DFT results

## ordered ZnS0.5Te0.5 [No. 115]
HSE06@PBE results
calculated smallest direct gap: 1.720 eV